Computed values

KLaHf2O6 in I-42m
functional: DFT-PBEsol
ΔE_f: -3.29 eV/atom

In4Ga3P6As in R3m
functional: PET-OMat-S (machine-learned potential)
ΔE_f: -0.27 eV/atom

Cd3ZnSe4 in P3m1
functional: DFT-PBE
remark: doubtful: it includes the strain energy of another functional's geometry
ΔE_f: -0.62 eV/atom

Sn3Si4Ge7 in Cm
functional: DFT-PBEsol
ΔE_f: 0.06 eV/atom

TiRuFe2O6 in R3
functional: DFT-PBEsol
ΔE_f: -1.79 eV/atom

Mn5S8 in C2/m
functional: DFT-PBEsol
ΔE_f: -0.66 eV/atom

ScGe2InTe5 in P3m1
functional: DFT (r2SCAN)
remark: doubtful: it includes the strain energy of another functional's geometry
ΔE_f: -0.49 eV/atom

Te3MoO12 in P4/m
functional: DFT-PBEsol
ΔE_f: -1.07 eV/atom

Sn2Pb7Si in R3m
functional: DFT-PBE
ΔE_f: 0.27 eV/atom

Pt4GeSi3 in Pm
functional: DFT (LDA)
remark: doubtful: it includes the strain energy of another functional's geometry
ΔE_f: -0.67 eV/atom

GeYSbSe4 in I-4m2
functional: PET-OMat-S (machine-learned potential)
ΔE_f: -0.74 eV/atom

Be2DyGd in Pbcm
functional: PBE+U
ΔE_f: 0.15 eV/atom